Calculated properties

[PBEsol+SOC] Ga2Ni4ZrLa in P-6m2, Fe_Ni (10-fold site), 25% Fe: density of states within about 0.4 eV of the Fermi level = 0.949 states/eV per atom, net spin moment of the cell = 1.985 μB, largest spin moment on one atom = 2.056 μB, largest orbital moment on one atom, in size = 0.087 μB
[r2SCAN+SOC] ordered Sn0.125Ge0.75Si0.125 in Cm, neutral v_Ge (site 5 of 12), 32-atom cell: density of states within about 0.4 eV of the Fermi level = 0.128 states/eV per atom
[r2SCAN+D3(BJ)+SOC] C11b PdTi2, Ag_Ti, 1 in 18: density of states within about 0.4 eV of the Fermi level = 0.825 states/eV per atom
[r2SCAN] Pt3Cu5 in R-3m, neutral Pt-on-Cu antisite (site 1 of 3), 32-atom cell: density of states within about 0.4 eV of the Fermi level = 0.503 states/eV per atom
[r2SCAN] AuPd3Ca2Si4 in P-4m2, neutral v_Ca, 40-atom cell: density of states within about 0.4 eV of the Fermi level = 0.461 states/eV per atom
[TM] RuTa15 in Pm-3m: density of states within about 0.4 eV of the Fermi level = 1.180 states/eV per atom
[SG4] 1T-NbSe2 in P-3m1, Zr_Nb, 25% Zr: density of states within about 0.4 eV of the Fermi level = 0.550 states/eV per atom
[LDA] GaAl2N2As in P3m1, neutral N-on-As antisite (site 2 of 2), 48-atom cell: density of states within about 0.4 eV of the Fermi level = 0.101 states/eV per atom
[r2SCAN] CuAg4 in P4/mmm, Mg_Ag (site 5 of 5), 6.25% Mg (remark: doubtful: differences from other cells or methods may come from unequal k-meshes, smearings or other settings): density of states within about 0.4 eV of the Fermi level = 0.264 states/eV per atom
[r2SCAN] Al7Ti in P2/m: density of states within about 0.4 eV of the Fermi level = 0.448 states/eV per atom
[WC] AlAu4 in I4/m, neutral Al_Au, 25-atom cell: density of states within about 0.4 eV of the Fermi level = 0.263 states/eV per atom
[r2SCAN] MnSrBa2O6 in Fm-3m: density of states within about 0.4 eV of the Fermi level = 0.742 states/eV per atom, spin polarisation near the Fermi level = 81.49 %, largest spin moment on one atom = 2.053 μB
[r2SCAN+SOC] ordered Sn0.5Ge0.5 in R3m: density of states within about 0.4 eV of the Fermi level = 0.045 states/eV per atom
[HSE06] SnRh6Sb in Fm-3m, neutral v_Rh, 32-atom cell: density of states within about 0.4 eV of the Fermi level = 0.594 states/eV per atom
[PBEsol] Zn2CuPt2Ti2Mg in P-4m2, neutral Zn_Ti, 32-atom cell: density of states within about 0.4 eV of the Fermi level = 0.554 states/eV per atom
[vdW-DF3-opt2] BiZrY in I4/mmm, Pb_Bi, 1 in 10: density of states within about 0.4 eV of the Fermi level = 0.990 states/eV per atom
[LDA] InTi3N2 in P63/mmc, neutral In_Ti (6-fold site), 48-atom cell: density of states within about 0.4 eV of the Fermi level = 0.544 states/eV per atom
[HSE06] VZrGe in I4/mmm, Hf_V, 1 in 10: density of states within about 0.4 eV of the Fermi level = 0.420 states/eV per atom
[WC] Rh6IrSc in Fm-3m, Lu_Sc, 1 in 4: density of states within about 0.4 eV of the Fermi level = 0.939 states/eV per atom
[r2SCAN+SOC] ZrHf4CN4 in I4mm (remark: doubtful): density of states within about 0.4 eV of the Fermi level = 0.253 states/eV per atom
[r2SCAN] delta′-NbN in P63/mmc, Lu_Nb, 1 in 18: density of states within about 0.4 eV of the Fermi level = 0.258 states/eV per atom
[r2SCAN+D3(BJ)] W3NbSe8 in Pmm2, As_Se (site 2 of 4), 1 in 16: density of states within about 0.4 eV of the Fermi level = 0.382 states/eV per atom
[HSE06] B2 AlPd in Pm-3m, Cu_Al, 1 in 16: density of states within about 0.4 eV of the Fermi level = 0.265 states/eV per atom
[r2SCAN] RhGe4 in P3121: density of states within about 0.4 eV of the Fermi level = 0.239 states/eV per atom
[HISS] Ti4GeSb7 in Pm, neutral v_Sb (site 3 of 7), 24-atom cell: density of states within about 0.4 eV of the Fermi level = 0.347 states/eV per atom
[r2SCAN+rVV10] BiCo2O6 in P-31m: density of states within about 0.4 eV of the Fermi level = 0.504 states/eV per atom, spin polarisation near the Fermi level = -56.01 %, largest spin moment on one atom = 0.401 μB
[r2SCAN] Ti5Zr2HfN8 in R3m, O_N (site 6 of 8), 12.5% O: density of states within about 0.4 eV of the Fermi level = 0.401 states/eV per atom
[r2SCAN] Ni3TiSi4 in Pm, neutral v_Si (site 4 of 4), 32-atom cell: density of states within about 0.4 eV of the Fermi level = 0.508 states/eV per atom
[r2SCAN+SOC] Zr6C5O in C2/m, B_C (site 1 of 3), 1 in 20: density of states within about 0.4 eV of the Fermi level = 0.201 states/eV per atom
[r2SCAN] CuPd2Mg in P4/mmm, neutral Cu_Pd, 32-atom cell: density of states within about 0.4 eV of the Fermi level = 0.259 states/eV per atom
[PBEsol] Al2Co8WTi in P3m1, neutral v_Al (next to 3 Al, 12 Co and 1 Ti), 36-atom cell: density of states within about 0.4 eV of the Fermi level = 1.271 states/eV per atom, spin polarisation near the Fermi level = -9.06 %, net spin moment of the cell = 8.277 μB, largest spin moment on one atom = 0.778 μB
[mTASK] Sc4Ir2Pt in R-3m, neutral Sc vacancy (11-fold site), 28-atom cell: density of states within about 0.4 eV of the Fermi level = 0.510 states/eV per atom